Calculated properties

Q: What does r2SCAN on r2SCAN+rVV10 geometries give for a freestanding anatase (I41/amd) TiO2 (110) slab with 13 cation layers (clean surface) (remark: not checked against measurements; these methods wrongly put other TiO2 phases below rutile)?
A: The energy relative to the bulk rutile (P42/mnm) phase is 283.9 meV per cation and the energy of the crystal that it was cut from relative to the bulk rutile (P42/mnm) phase is -42.5 meV per cation.